Simulation summary

With HSE06 ΔSCF on r2SCAN+rVV10 geometries, we obtain for a Hf atom (bonded to 4 N, and to 3 N of the surface) of intact adsorbed Hf(NEtMe)4 on bare β-Si3N4 (0001) surface (surface coverage 0.67 nm⁻²) (remark: not checked against measurements; the surface is metastable, as it has a lower form; partly dissociated, with a bond stretched by over 18%; less sure, as electrons probably drifted into a level that the hole pulls down; less sure for a transition metal in a compound) a core-level Hf 4f7/2 binding-energy shift (relative to Hf bonded to 4 N in gaseous Hf(NEtMe)4) of 2.02 eV.
With r2SCAN, we obtain for a free-standing 0.42 nm thick (110) film of Al2 Au1 (Fm-3m) (thickness of 2 atomic planes) a density of states at the Fermi level of 0.317 states/(eV atom).
Calculations on Pbca Hf0.5Zr0.5O2 doped with 6.25% La on the cation sublattice, with 1.56% charge-compensating plus 3.12% uncompensated vacancies on the O sublattice (zero pressure, one Hf15Zr15La2O61 SQS) with r2SCAN+rVV10 yield an effective coordination number of O of 3.3 and a mean bond length of O of 2.141 Å.
With CCSD(T)//ωB97X-D3(BJ), we obtain for the gas-phase dissociative ionization e⁻ + TeMePh → TePh⁺ + CH3 + 2 e⁻ (remark: not checked against measurements) a thermochemical threshold energy at 0 K of 10.13 eV.
Calculations on the gas-phase dissociative ionization e⁻ + BMe2(dmp) → BMe(dmp) + CH3⁺ + 2 e⁻ (dmp: 3-dimethylaminopropyl) with PBE0-D3(BJ)//ωB97X-D3(BJ) (remark: not checked against measurements) yield a thermochemical threshold energy at 0 K of 13.86 eV.
Calculations on Mo interstitial in hydrogenated amorphous silicon (a-Si:H, 10 at.% H) (net charge 0, mean of the cells) with r2SCAN (remark: a learned potential made the glass; an electronic state is unsure) yield a net spin moment (at the start of migration) of 0.0 μB, a distance from Mo to its nearest atom (at the start of migration) of 1.94 Å and a strain energy of the glass (at the start of migration) of 3.18 eV.
With r2SCAN+rVV10, we obtain for Na-substituted polar orthorhombic HfO2 with Na on 6.25% of cation sites and 4.69% of the O sites vacant to compensate it (fully relaxed, one Hf30Na2O61 SQS, uniform shift-across (SA) switching path through Pbcm, O passing through the cation planes) (remark: not checked against measurements) a switching barrier of 182.0 meV per formula unit, an energy of the reversed state relative to the start, with the dopants left in place of 18.3 meV per formula unit and a spontaneous polarization (half the charge switched along c) of 67.8 μC/cm².
With ωB97M-V/C-PCM//B3LYP-D4, we obtain for the aqueous reaction between the OH⁻ anion and Si(SiH3)3-H (a cluster analogue of silicon) that breaks the Si–H bond (6 extra explicit H2O, [etchant] = 1 M, associative pathway) (remark: this method missed its lab check) a Gibbs energy of the reactant complex relative to the separated reactants (25 °C) of 33.1 kJ/mol, a Gibbs energy of the first transition state relative to the separated reactants (Si-O forms, 25 °C) of 54.7 kJ/mol, a Gibbs energy of the intermediate relative to the separated reactants (adduct, 25 °C) of 36.3 kJ/mol, a Gibbs energy of the second transition state relative to the separated reactants (Si-H breaks and H transfer, 25 °C) of 78.2 kJ/mol and a Gibbs energy of the product complex relative to the separated reactants (25 °C) of -50.6 kJ/mol.
Calculations on the reaction AsH3(g) + Cl* → AsH2* + HCl(g) (exchange with a surface group; the molecule's H atom bonds to the surface group's Cl atom, and the rest of the molecule stays on the surface) at a surface Ga atom on otherwise clean GaP(110) (a neighbouring P bears H, 1.25 nm² cell) with r2SCAN+rVV10 yield a zero-point correction to the activation barrier (from the adsorbed state) of -0.04 eV, a zero-point correction to the transition-state energy (relative to the separated reactants) of 0.03 eV, a zero-point correction to the adsorption energy before reaction of 0.07 eV and a zero-point correction to the reaction energy (from the separated reactants to the separated products) of -0.02 eV.
With LC-ωPBE-D3(BJ)/SMD//B3LYP-D4, we obtain for the aqueous oxidation of the Ge-H bond of GeH3-H by peracetic acid with HF (3 additional explicit water molecules, 1 M preassociated etchant, single-step oxidation) (remark: this method missed its lab check; B3LYP-D4 and ωB97M-V disagree, so the saddle may be misplaced; ωB97M-V's barriers for Ge and SiGe are far above those from measured etch rates) a Gibbs energy barrier at 25 °C (largest rise from the reactants or any minimum reached first) of 156.0 kJ/mol and a log10 of the Eyring rate per bond in s⁻¹ (25 °C, 1 mol/L of preassociated etchant) of -14.5.
With r2SCAN+rVV10 with HSE06 band edges, we obtain for Pd on W's site in 2H-WS2 (P63/mmc) (remark: unreliable, as a larger cell changes the relaxation energy greatly) a relaxation energy (electron capture at charge 0) of 0.13 eV.
With ωB97X-D3(BJ), we obtain for the product complex of the gas-phase protolysis Sc(Me-amd)3 + CH3OH → Sc(Me-amd)2(CH3O) + HMe-amd (singlet; HMe-amd: N,N'-dimethylacetamidine, Me-amd: N,N'-dimethylacetamidinate) a H-N distance (bond that the reaction forms) of 1.04 Å and a H-N Mayer bond order (bond that the reaction forms) of 0.87.